Within r2SCAN meta-GGA, Al grain-boundary diffusion in the (11-21)[1-100] symmetric tilt GB of HCP Ru (remark: this method missed its lab check) is found to have a segregation energy relative to the most stable site in bulk Ru (negative = favourable) of -0.57 eV.